| formula | space group | system | functional | result |
|---|---|---|---|---|
| ScZrRuFe | F-43m | - | DFT-PBEsol | min. optical phonon freq. at Γ (imag. as negative) 182.6 cm-1 |
| ilmenite-type NaMnCl3(10-11) slab | - | 16.2 Å thick | DFT-PBEsol | ionization potential (IP) 5.23 eV |